DFT results

When VNi2 on InGaAs2(001) is calculated with r²SCAN, the interface energy is 0.75 J/m².
We ran r2SCAN+rVV10 with HSE06 band edges on a c-BN(110)/SrS(100) stack and found that its valence offset (film less substrate) is -2.62 eV and its conduction offset (film less substrate) is -0.25 eV.